Simulation summary

An O atom (bonded to 1 In and 3 Ga; 2.62 Å from the defect) at an O vacancy holding two H (charge 0; as two H on metals; the missing O was bonded to 3 Ga; nearest metals Ga at 1.9 Å, Ga at 2.3 Å, Ga at 2.4 Å, Ga at 2.9 Å and Ga at 3.0 Å) in a-In-Ga-O (cation ratio In:Ga = 1:2) was studied in DFT (r2SCAN) (remark: not checked against measurements; a learned potential made the glass; with the core hole its sign may differ), where its initial-state O 1s binding energy relative to the average for oxygen in the defect-free film equals 0.59 eV and its change in the atom's initial-state O 1s binding energy on introducing the defect equals -0.17 eV.

Within PBE0-D3(BJ)//ωB97X-D3(BJ), the gas-phase dissociative electron attachment e⁻ + GeMe3(dmp) → GeMe3⁻ + dmp (dmp: 3-dimethylaminopropyl) (remark: not checked against measurements) is found to have a thermochemical threshold at 0 K of 2.10 eV.

the gas-phase protolysis NbCp(CO)4 + HCOOH → Nb(HCOO)(CO)4 + CpH was studied in PBE0-D3(BJ)//ωB97X-D3(BJ) (remark: the same calculation in ωB97M-V missed its lab check on activation energies), where its 298 K activation enthalpy for the singlet channel measured from the separated-reactant asymptote equals 139.7 kJ/mol.

The recoil ejection of SiF(OH) from the surface of reconstructed amorphous SiO₂ with free OH, plus 0.7 HF per nm² (kick along the outward normal to the group SiF(OH) as a whole, which has 2 Si-O bonds to the surface and whose Si lies 1.39 Å below the highest atom, 1.45 nm² cell at 0 K) was studied in r²SCAN+rVV10 on r²SCAN geometries (remark: not checked against measurements; a learned potential made the glass), where its energy to remove a neutral SiF(OH) fragment to infinity without any relaxation equals 11.21 eV.

Within r²SCAN+rVV10//rev-vdW-DF2, the reaction Hf(CH3)2* → Hf(CH2)(CH3)* + H* on Si-terminated HfSi(210) (axes b < c < a) (remark: this method puts whole depositions too far uphill) is found to have a ΔE_rxn (species adsorbed separately) of 0.47 eV.

Within DD-r²SCAN, Si on As's site next to a vacancy of Ga in zinc-blende GaAs in F-43m (net spin 1 μB at charge -1 and 0 μB at charge -2) (remark: one charge is never the lowest (negative U)) is found to have a ΔQ (-1/-2) of 2.19 amu^½ Å and a ΔR_max between charge states -1 and -2 of 0.09 angstrom.

The Y-Al pair (YHf–AlHf) in ordered Hf₀.₅Zr₀.₅O₂ in Pc (polar orthorhombic phase, Hf and Zr in alternate (001) planes, charge -1, spin 1/2, about C1 symmetry, nucleus: Y with 7 O at 2.14 to 2.56 Å, part of the defect, 2.56 Å from the atom with the most spin) was studied in hybrid DFT (HSE06) (remark: this charge is never the stable one), where its Voronoi atomic spin population ρ equals 0.001 electrons, its p-projected spin magnetization within the atom's PAW sphere equals 0.002 electrons, its integrated d spin density inside the atomic PAW sphere equals -0.001 electrons and its f-orbital spin population in the atom's PAW sphere equals 0.001 electrons.

Be on Al's site next to Zn on Al's site in wurtzite AlN in P63mc (in its lowest form at each charge) was studied in DFT (r2SCAN) (remark: not checked against measurements), where its lowest principal value of the defect elastic dipole, q = -1, Fermi energy at the valence-band maximum (expansion positive) equals -8.9 eV, its P2 (principal elastic dipole components ordered P1 ≤ P2 ≤ P3, positive = expansive), q = -1, EF = E_VBM equals 3.8 eV and its maximum principal elastic dipole, charge -1, EF − E_VBM = 0 (positive for expansion) equals 4.1 eV.

An O atom (bonded to 1 H at 1.00 Å, 1 Ga at 1.87 Å and 1 In at 2.13 Å; bonded to the added H; 2.5 Å into the amorphous InGa3Zn2O8 from the interface) at a Ga vacancy with added H (charge -2; 3.0 Å into the amorphous InGa3Zn2O8 from the interface) in a stack of amorphous HfO2 on amorphous InGa3Zn2O8 was studied in hybrid DFT (HSE06) (remark: one small model of the interface; includes a wider rearrangement of the stack; an unsure alignment), where its net charge on O from ground-state IAO population analysis equals -0.78 e.

An In atom occupying a La lattice site (InLa) in A-type lanthana was studied in DD-RSH-CAM (remark: a further charge may be stable), where its lowest value of q among the stable charge states equals -2 e.

Within harmonic transition-state theory on optB88-vdW//rev-vdW-DF2, the reaction SiHCl3* → SiHCl2* + Cl* on Si-terminated Mo3Si(110) precovered with 5.9 I per nm² (1.35 nm² cell) (remark: the same calculation in rev-vdW-DF2 missed its lab check on clean surfaces' barriers; an adsorbed state may be short-lived; the layer rearranges into a higher form than its reference, and a lower one may exist; only an estimate, as no saddle converged) is found to have a log₁₀(k_−1/s⁻¹), reverse step, per site with θ = 1 for each reacting adsorbate, T = 300 °C of 9.8.

Within LAK on r²SCAN geometries, an O atom (bonded to 1 In and 2 Ga; 2.84 Å from the defect) at interstitial H (charge -1; as H on metal; nearest metals Ga at 1.8 Å, In at 1.9 Å, Ga at 3.1 Å, Ga at 3.3 Å and Ga at 3.3 Å) in amorphous phase of In-Ga-Zn-O with 1:3:2 cation stoichiometry (remark: such values missed their lab check; a learned potential made the glass; usually not the lowest form at this charge; includes a lasting rearrangement of the glass) is found to have a ¹⁷O QCC (C_Q) of 3.72 MHz.

A neutral As atom on Si's site in (112̄0) face of 4H-SiC terminated by hydrogen (1.07 nm² cell) was studied in r²SCAN+rVV10, where its mean length of the As atom's bonds to the host (in the top atomic layer) equals 2.07 Å, its mean length of the As atom's bonds to the host (in the second atomic layer) equals 1.94 Å, its mean length of the As atom's bonds to the host (in the third atomic layer) equals 1.94 Å, its mean length of the As atom's bonds to the host (in the fourth atomic layer) equals 1.94 Å, its mean length of the As atom's bonds to the host (in the fifth atomic layer) equals 1.94 Å and its mean length of the As atom's bonds to the host (in the top atomic layer, without that site's H) equals 2.00 Å.

Within r²SCAN+rVV10, Zn-doped SrHfO₃ perovskite (1 Zn replacing Sr per 8 f.u.) (stress-free, space group Pm, pseudocubic axes a ≤ b ≤ c) (remark: not checked against measurements) is found to have a cell length a of 4.055 angstrom, a unit cell parameter b of 4.061 angstrom, a unit-cell edge length c of 4.062 angstrom, a V_cell/Z of 66.88 Å^3, a mean octahedron–anion–octahedron bond angle of 154.6 ° and a largest departure of a unit-cell angle from 90° of 0.9 °.

A Sb atom occupying a Si lattice site (SbSi) in pentatitanium trisilicide in P6₃/mcm (rich limits set by the pure elements or spontaneous vacancies, ignoring other compounds) was studied in optB86b-vdW on r²SCAN geometries (remark: not checked against measurements), where its solution energy of Sb under Ti-rich conditions, relative to bulk Sb equals -1.12 eV and its solution energy of Sb under Si-rich conditions, relative to bulk Sb equals 0.95 eV.

Within r²SCAN+rVV10, Ta(NtBu)(NEt2)3 adsorbed on Ge(100)-(2×1), with one H on each dimer atom (coverage 0.39 per nm², intact) is found to have a net QTAIM charge of the adsorbate of -0.04 e and an adsorbate-induced shift of the vacuum level of -0.15 eV.

Within PBE0-D3(BJ)/SMD//B3LYP-D4 with no outer waters, the aqueous equilibrium [Ge(OH)6]²⁻ + C2H6O2 ⇌ [Ge(C2H4O2)(OH)4]²⁻ + 2 H2O (ligand, in any protonation state: ethylene glycol) (remark: not checked against measurements, and ωB97M-V/SMD's mean absolute error on binding constants is 9.3 log units) is found to have a log_10 K (25 °C) of 3.7.

Within optB88-vdW//rev-vdW-DF2, bond cleavage in CH₃OH* yielding CH₂OH* and H* on the (111) facet of Ir after preadsorption of 1.9 C5H4Et per nm² (1.61 nm² cell) (remark: the same calculation in rev-vdW-DF2 missed its lab check on clean surfaces' barriers) is found to have a forward barrier Ea,fwd, referenced to the adsorbed reactant of 0.81 eV and an Ea,rev (from separately adsorbed products) of 0.76 eV.

atomic N adsorbed on Ru(0001) precovered with 1.3 dmpd per nm² (1.59 nm² cell, dmpd: 2,4-dimethylpentadienyl) was studied in RPBE//rev-vdW-DF2 (remark: the same calculation in rev-vdW-DF2 missed its lab check on clean surfaces; the clean surface's cell may differ in width), where its ΔE_ads relative to the clean surface (positive = weaker adsorption) equals -0.02 eV.

the reaction Si2H6* → SiH3SiH2* + H* on Si-terminated MnP-type RhSi(011) (axes b < a < c) precovered with 4.4 PF3 per nm² (1.58 nm² cell) was studied in harmonic transition-state theory on RPBE//rev-vdW-DF2 (remark: an adsorbed state may be short-lived; the reactant is unbound in this method, so this means little), where its log₁₀ of the forward rate constant kf (s⁻¹) at 200 °C equals 2.7, its log₁₀ of the forward rate constant kf (s⁻¹) at 300 °C equals 4.1 and its log₁₀ of the forward rate constant kf (s⁻¹) at 400 °C equals 5.1.

An In atom occupying a Hf lattice site (InHf) in o-hafnia in Pca2₁ (charge +1, spin 1, about C1 symmetry, nucleus: Hf with 7 O at 2.03 to 2.18 Å, 3.16 Å from the atom with the most spin) was studied in hybrid DFT (HSE06) (remark: a lower, rearranged state exists; the electron may be partly the host's own; the isotropic part lacks core polarization), where its A_iso(¹⁷⁷Hf) equals -14.2 MHz and its ¹⁷⁷Hf dipolar HFC A_dip (A∥ = A_iso + 2A_dip) equals 0.37 MHz.

An Os atom occupying a Zn lattice site (OsZn) in zinc(II) oxide (charge +1, spin 3/2, about Cs symmetry, nucleus: Os with 5 O at 1.96 to 2.25 Å, part of the defect and with the most spin) was studied in hybrid DFT (HSE06) (remark: the ground state is unsure), where its Voronoi atomic spin population ρ equals 2.206 electrons, its Ns↑ − Ns↓ in the atom's PAW sphere equals 0.229 electrons, its p-projected spin magnetization within the atom's PAW sphere equals 0.025 electrons, its integrated d spin density inside the atomic PAW sphere equals 2.018 electrons and its f-orbital spin population in the atom's PAW sphere equals -0.005 electrons.

Within DFT (r2SCAN), a pair of carbon and hydrogen interstitials in cobalt in Fm3̄m (108-site supercell) (remark: not checked against measurements; r2SCAN overstates cobalt's moment; only an order of magnitude, with no vibrational entropy) is found to have a log10 of the equilibrium association constant K = [XY]/([X][Y]) in dilute solution at 100 °C (pair and free-solute concentrations per host atom) of 2.1 and a log10 of the equilibrium association constant K = [XY]/([X][Y]) in dilute solution at 400 °C (pair and free-solute concentrations per host atom) of 1.9.

An O atom (neighbours Ga at 1.77 Å (which has 3 O), Ga at 1.93 Å (5 O), Ga at 2.08 Å (5 O); 2.64 Å from the defect) at an O vacancy (charge +1; the missing O was bonded to 2 Ga and 1 Zn; nearest metals Ga at 1.7 Å, Ga at 1.7 Å, Zn at 2.1 Å, Zn at 3.6 Å and Zn at 3.8 Å) in a-Ga-Zn-O (cation ratio Ga:Zn = 2:1) was studied in DFT (r2SCAN) (remark: not checked against measurements; a learned potential made the glass; this form is never the stable one in HSE06), where its Fermi contact coupling A_iso of ¹⁷O equals -20.2 MHz, its principal ¹⁷O HFCC (smallest in magnitude) equals -6.0 MHz, its ¹⁷O HFC tensor principal value of intermediate magnitude equals -6.7 MHz and its largest-magnitude ¹⁷O A-tensor principal component equals -47.8 MHz.

Si on C's site next to interstitial C in C in Fd-3m (charge +1, spin 1/2, about Cs symmetry) was studied in DD-PBE0 on HSE06 geometries, where its spin population summed over all C atoms equals 0.97 electrons and its spin population summed over all Si atoms equals 0.03 electrons.

Within r²SCAN+rVV10//rev-vdW-DF2, O₂ adsorbed on the Rh(211) surface precovered with 2.8 × 10^14 CH₂CHCH₂/cm² (1.07 nm² cell) (remark: the same calculation in rev-vdW-DF2 missed its lab check on clean surfaces; an adsorbed state may be short-lived; it may split as it lands; the slab's lower magnetic state isn't used) is found to have a ΔE_ads relative to the clean surface (positive = weaker adsorption) of 0.29 eV.

Si3Ge (P-4m2) with Se on 2.08% of the Si sites (7.5×10²⁰ cm⁻³) (ordered alloy, periodic array of neutral dopants, site beside 2 Si and 2 Ge, at the undoped r2SCAN lattice, site symmetry mm2, no spin-orbit coupling) was studied in HSE06 on r²SCAN geometries (remark: not checked against measurements; another form is close in energy, and other methods may prefer it; its carriers are neither clearly free nor bound), where its calculated doped-minus-undoped band gap difference using the host-like band edges equals 0.031 eV.

tin substituted for silicon at the (112)[11̄0] symmetrical tilt grain boundary in C11b-structured WSi₂ (one solute atom per 0.82 nm²) was studied in DFT (PBEsol) (remark: not checked against measurements), where its effect of solute on work of separation, per solute atom, Rice-Wang (positive = cohesion-enhancing, negative = embrittling), ground-state solute site on either fracture surface equals -1.33 eV.

Within r²SCAN+rVV10, polar orthorhombic ZrO₂ (space group Pca2₁) ((011) film at 0% biaxial strain, uniform polarization reversal with oxygen crossing the cation planes, through Pbcm) (remark: not checked against measurements) is found to have a polarization switching barrier of 132.3 meV per formula unit, a spontaneous polarization Ps (half the switched charge along c) of 66.5 μC/cm² and a spontaneous polarization in the film thickness direction of 46.9 μC/cm².

Within HSE06 + one-dimensional multiphonon theory, the vacancy-O pair (VGa–ON) in gallium(III) nitride (net spin 1 μB at charge -1 and 0 μB at charge -2) (remark: from an extrapolated curve; other routes probably dominate; such values missed their lab check badly, and real capture can be far faster) is found to have a hole capture cross-section σp at 300 K via direct multiphonon emission, defect charge q = -2 before capture of 2.2e-20 cm², a hole capture cross-section σp at 150 K via direct multiphonon emission, defect charge q = -2 before capture of 1.2e-20 cm², a hole capture cross-section σp at 450 K via direct multiphonon emission, defect charge q = -2 before capture of 8.1e-20 cm², a hole trapping coefficient at 300 K via direct multiphonon emission, trap charge state -2 prior to capture of 2.2e-13 cm³/s and a thermal activation energy of σp near 300 K, hole capture by the defect in charge state -2 of 0.06 eV.

Within r²SCAN+rVV10, the reaction Si-O + CH3OH → Si-OCH3 + H-O of one molecule with one Si-O bond in BPSG with an atomic ratio B:P:Si = 3:2:14 (modeled as Si₂₈B₆P₄O₇₅) (at one 1.61 Å bond picked as typical, with the attacked Si bonded to 4 O, and the leaving O to 2 Si at an angle of 137° to the bond, with the molecule beside it, before it reacts) (remark: the glass is a bond-switching model) is found to have a net Bader charge of the silicon atom under attack of 3.27 e, a Bader charge on the leaving O atom of -1.63 e, a Bader effective charge of the O atom originating from the molecule of -1.22 e and an AIM charge on the hydrogen atom being transferred of 0.65 e.

Within r²SCAN+rVV10, a single O adatom on bare RuAl(110) (remark: not checked against measurements; the slab's magnetism may be an artefact) is found to have an adatom binding energy relative to the free atom (negative = bound) of -6.105 eV.